the aqueous cleavage of the Si-Br bond of Si(SiH3)3-Br (a cluster model of silicon after a halogen's etch) by acid hydrolysis with H3O⁺ (2 further explicit waters, etchant at 1 mol/L, associative path) was studied in ωB97M-V/SMD//B3LYP-D4 (remark: this method missed its lab check; no saddle was found, so a constrained structure stands in for it; probably too high, as the hydronium must stay beside the bond), where its second-step (Si–Br bond scission) transition-state electronic energy relative to the reactants at infinite separation equals 14.1 kJ mol⁻¹.